| crystal | system | theory | remark | result |
|---|---|---|---|---|
| Si(100)-(2×1), with one Cl on each dimer atom | surface Si atom (bonded to 3 Si, and to C of the adsorbate; 1.9 Å below the adsorbate-free surface's top heavy atom) beside reacted GaMe3 (split into C2H6ClGa (with Cl from the slab, with no bond to the surface) and CH3 (on Si)), coverage 0.85 per nm² | PBEsol ΔSCF on r2SCAN+rVV10 geometries | its lab check passed, but had no case like this; other products may be lower | core-level Si 2p3/2 binding energy (from the vacuum level of the adsorbate-free surface, calibrated to one measured line) 105.15 eV; core-level Si 2p3/2 binding-energy shift (relative to the substrate's own line) 0.14 eV |
| a-SiO2 with OH coverage of 4.1 nm⁻² | surface Si atom (bonded to 3 O, and to F of the adsorbate; 1.7 Å below the adsorbate-free surface's top heavy atom) beside reacted F2 (split into F (on Si) and FHO (with OH from the slab, with no bond to the surface)), coverage 0.69 per nm² | r2SCAN ΔSCF on r2SCAN+rVV10 geometries | its lab check passed, but had no case like this; one small patch, and a learned potential made the glass; the surface is metastable, as it has a lower form; other products may be lower | core-level Si 2p3/2 binding energy (from the vacuum level of the adsorbate-free surface, calibrated to one measured line) 109.14 eV; core-level Si 2p3/2 binding-energy shift (relative to the substrate's own line) 0.28 eV; initial-state part of the Si 2p3/2 shift (relative to the substrate's own line) -0.03 eV; final-state (screening) part of the Si 2p3/2 shift (relative to the substrate's own line) 0.31 eV |